According to r2SCAN ΔSCF on HSE06 geometries, an O atom (bonded to 1 Si at 1.61 Å and 1 Hf at 1.98 Å with an angle of 124°; 3.6 Å from the defect's centre; 0.1 Å into the amorphous SiO2 from the interface) at an O vacancy (charge -2; 1.8 Å into the monoclinic HfO2 from the interface) in a stack of monoclinic HfO2(001) on amorphous SiO2 (remark: atoms' shifts narrowly missed their lab check; one small model of the interface) has a XPS binding-energy shift of O 1s from the same atom's defect-free value of -1.41 eV.